## amorphous SiO2 with 4.1 OH/nm², reaction [C4H10O2Si]H* + MoCl5 → [C4H10O2Si]MoCl4* + HCl at a full inhibitor layer of butyltrihydroxysilane (bound by Si(nBu)(OH)3 + H* → SiC4H11O2* + H2O; 2.8 per nm²), 1.45 nm² cell
optB88-vdW//r2SCAN+rVV10 results
remark: not checked against measurements; an unconfirmed saddle; one patch of a glass that a learned potential made; the slab has a lower form
apparent barrier (transition state vs. separated reactants): -0.28 eV
transition-state energy relative to the adsorbed state: 0.95 eV